Calculated properties

* adsorbed SiCH₃ + adsorbed H → adsorbed CH₄ + adsorbed Si over Co(0001): harmonic transition-state theory on rev-vdW-DF2 (remark: this method missed its lab check on barriers) log10 of the forward rate constant in s⁻¹ (200 °C, per site at unit coverages) -9.9, log10 of the forward rate constant in s⁻¹ (300 °C, per site at unit coverages) -5.9, log10 of the forward rate constant in s⁻¹ (400 °C, per site at unit coverages) -3.0, log10 of the backward rate constant in s⁻¹ (300 °C, per site at unit coverages) -1.0
* the second transition state in the aqueous cleavage of the Ga-As bond of Ga(OH)2(H2O)-AsH2 (a cluster model of GaAs) by H3PO4, 1 further explicit water, etchant at 1 mol/L, a path on which the metal first binds the new group; at this point: 2 H transfers: B3LYP-D4/C-PCM Ga-As distance (bond to the leaving group) 2.439 Å, magnitude of the imaginary frequency 1073 cm-1
* the reaction CH3CH(CH3)NC(CH3)O* → CH3C(CH3)NC(CH3)O* + H* on Cu(111): harmonic transition-state theory on RPBE//rev-vdW-DF2 log10 of the forward rate constant in s⁻¹ (200 °C) 0.6, log10 of the forward rate constant in s⁻¹ (300 °C) 2.9, log10 of the forward rate constant in s⁻¹ (400 °C) 4.4, log10 of the backward rate constant in s⁻¹ (300 °C, per site at unit coverages) 12.0
* single Mo adatom on one layer of pseudomorphic Au on Ru(0001): RPBE (remark: not checked against measurements; the added element's arrangement is assumed) hopping diffusion barrier in the easiest direction 0.116 eV, barrier for exchange with a surface atom 0.378 eV
* diamond cubic Si (Fd-3m), N on Si's site next to Zn on Si's site, charge 0, spin 1/2, about Cs symmetry, nucleus: N with 3 Si at 1.90 Å, part of the defect, 4.1 Å from the atom with the most spin: HSE06 hybrid DFT isotropic ¹⁴N hyperfine coupling a -0.65 MHz, axial ¹⁴N hyperfine coupling b (A∥ = a + 2b) 0.40 MHz, quadrupole coupling eQVzz/h of ¹⁴N -2.19 MHz, field-gradient asymmetry η 0.03, net spin on the atom (in its Voronoi cell) 0.005 electrons, net p spin on the atom (in its PAW sphere) 0.003 electrons
* SiO2 on the polar faces of 4H-SiC (model 4), C atom (bonded to 1 C at 1.53 Å and 3 Si at 1.98 to 1.99 Å; 1.6 Å from the defect's centre; 3.2 Å into the 4H-SiC from the interface at the C face (000-1) of 4H-SiC) at a Si vacancy (charge +2; 3.9 Å into the 4H-SiC from the interface at the C face (000-1) of 4H-SiC) in a stack: r2SCAN ΔSCF on HSE06 geometries (remark: atoms' shifts narrowly missed their lab check; one small model of the interface; atoms move off their sites) core-level C 1s binding-energy shift (relative to the mean line inside the 4H-SiC without the defect) 1.96 eV
* tetragonal (P42/nmc) ZrO₂ doped with 9.38 at.% Si (cation basis), stress-free, Zr₂₉Si₃O₆₄ SQS supercell, one configuration: r2SCAN+rVV10 (remark: the tetragonal cell is distorted, and is tetragonal only on average) density 5.839 g/cm³
* beta-Si₃N₄, tantalum substituting for silicon, lowest-energy configuration for each charge state: HSE06 hybrid DFT (remark: the spin is unsure; not checked against measurements) transition level above valence band (0/-1) 4.32 eV, pressure coefficient of the transition level's height above the valence band (0/-1) 7 meV/GPa, pressure coefficient of the transition level's depth below the conduction band (0/-1) 7 meV/GPa
* gas-phase abstraction Ir(MeCp)(chd) + Cl → Ir(cyclo[C(CH2)CHCHCHCH])(chd) + HCl, chd: 1,3-cyclohexadiene: ωB97M-V on a saddle from the learned potential OrbMol-v2 (remark: not checked against measurements; DFT didn't confirm this saddle) transition-state electronic energy relative to the separated reactants (doublet path) -23.0 kJ/mol
* wurtzite CdS (P6₃mc, #186), silver substituting for cadmium, growth conditions chosen to minimise the dopant's formation energy, chemical potentials of -0.12 eV (Ag) and -1.49 eV (Cd) referenced to the elements: r2SCAN+rVV10 with HSE06 band edges (remark: an unsure finite-size correction; not checked against measurements) formation energy with Fermi level at valence band top (charge +3) 1.79 eV
* amorphous InGaZnO₄ cooled from the melt at 270 K/ps, Ga atom (bonded to 4 O at 1.82 to 1.90 Å), quenched sample no. 8, free of defects: r2SCAN meta-GGA (remark: such values missed their lab check; a learned potential made the glass) quadrupole coupling C_Q of ⁷¹Ga -17.5 MHz, field-gradient asymmetry η 0.45
* gas-phase electron-impact dissociative ionization HNO + e⁻ → H⁺ + NO + 2e⁻: PBE0-D3(BJ)//ωB97X-D3(BJ) (remark: not checked against measurements) thermochemical threshold energy at 0 K 15.51 eV
* hydroxylated monoclinic HfO2(-111), with 2.3 terminal OH and 2.3 bridging OH per nm², surface Hf atom (bonded to 6 O, and to O of the adsorbate; 1.9 Å below the adsorbate-free surface's top heavy atom) beside reacted SOCl2 (split into ClOS (on Hf and O) and Cl (on Hf)), coverage 0.76 per nm²: r2SCAN on r2SCAN+rVV10 geometries (remark: other products may be lower) Bader charge of Hf (ground state) 2.66 e, Bader charge of Hf (with the core hole, counting its charge) 2.80 e
* the reaction Rh(CH2CHCH2)* + O* → Rh(CH2CHCH)* + OH* on Rh(111): optB88-vdW//rev-vdW-DF2 (remark: the same calculation in rev-vdW-DF2 missed its lab check) activation barrier from the separately adsorbed reactants 1.40 eV
* stack of ZrO₂ (monoclinic, (010) orientation) between TiN(001) electrodes with its oxygen content raised by 5.5 atoms/nm², O atom (bonded to 1 Ti at 1.78 Å and 1 Zr at 2.04 Å with an angle of 149°; 2.0 Å from the defect's centre; 2.0 Å into the monoclinic ZrO2(010) from the electrode's outer plane) at a Ti vacancy (in the electrode's outer plane) in a stack: r2SCAN ΔSCF (remark: atoms' shifts narrowly missed their lab check; one small model of the interface; includes a wider rearrangement of the stack; atoms move off their sites) core-level O 1s binding-energy shift (relative to the same atom without the defect) 0.40 eV
* HF adsorbed on Mo(321): optB88-vdW//rev-vdW-DF2 (remark: the same calculation in rev-vdW-DF2 missed its lab check on binding energies) harmonic free energy of adsorption at 10 Pa (200 °C) 0.43 eV, harmonic free energy of adsorption at 10 Pa (300 °C) 0.64 eV, harmonic free energy of adsorption at 10 Pa (400 °C) 0.84 eV
* clean TiN(100), reaction SiH3(NSi2H6) → SiH2(NSi2H6)* + H*, surface cell area 1.16 nm²: optB88-vdW//r2SCAN+rVV10 (remark: r2SCAN+rVV10 missed its lab check on barriers) activation barrier (from the adsorbed state) 1.05 eV, transition-state energy (relative to the separated reactants) -0.55 eV
* amorphous indium gallium oxide with an atomic In:Ga ratio of 1:2, In atom (neighbours O at 2.12, 2.13, 2.15, 2.16 and 2.22 Å; nearest metal Ga at 3.15 Å; 4.81 Å from the defect) at an O vacancy (charge +1; the missing O was bonded to 2 Ga; nearest metals Ga at 1.7 Å, Ga at 1.9 Å, Ga at 2.6 Å, In at 3.3 Å and In at 3.6 Å): HSE06 on r2SCAN geometries (remark: a learned potential made the glass; this form is never the stable one in HSE06) net s spin on the atom (in its PAW sphere) 0.004 electrons, net p spin on the atom (in its PAW sphere) 0.004 electrons, net d spin on the atom (in its PAW sphere) 0.002 electrons
* gas-phase reaction SiH2Me2 + HF → SiH2MeF + CH4: r2SCAN-D4//PBE0-D3(BJ) reaction enthalpy at 298 K -141.2 kJ/mol
* B/P co-doped amorphous silica (3 B and 2 P per 14 Si, Si₂₈B₆P₄O₇₅ supercell), reaction P-O + NH3 → P-NH2 + H-O of one molecule with one P-O bond, single representative site, bond length 1.57 Å, bond angle 138° at the leaving O, nearest neighbors 4 O for the attacked P and 1 P and 1 Si for the leaving O: r2SCAN+rVV10 (remark: this method missed its lab check on reaction energies; the glass is a bond-switching model) reaction energy (from the free gas and the empty glass, negative if favourable) 0.28 eV
* monoclinic (P21/c) ZrO2 with Al on 6.25% of the cation sites and compensating vacancies on 1.56% of the O sites, stress-free, one quasi-random Zr30Al2O63 cell: HSE06 on r2SCAN+rVV10 geometries (remark: not checked against measurements) computed band gap (counting any defect levels) 5.21 eV
* aqueous equilibrium [Zr(H2O)8]⁴⁺ + Cl⁻ ⇌ [ZrCl(H2O)7]³⁺ + H2O: r2SCAN-D4/SMD//B3LYP-D4 with 12 explicit outer waters (remark: the same calculation in ωB97M-V/SMD missed its lab check; the method's mean absolute error on like measurements is 1.9 log units) log10 of the binding constant at 25 °C 0.4
* the gas-phase abstraction SiBr4 + SiCl3 → SiBr3 + SiBrCl3: transition-state theory with Eckart tunneling on ωB97M-V//ωB97X-D3(BJ) log10 of the reaction probability per collision (100 °C, high-pressure limit) -9.6, log10 of the reaction probability per collision (200 °C, high-pressure limit) -8.7, log10 of the reaction probability per collision (300 °C, high-pressure limit) -8.0, log10 of the reaction probability per collision (400 °C, high-pressure limit) -7.6
* wurtzite-structure GaN, (0001) epitaxial film, biaxial strain of -3%, spatially uniform P reversal passing through hexagonal BN-like layers: GGA-PBEsol (remark: not checked against measurements) switching barrier 677.0 meV per formula unit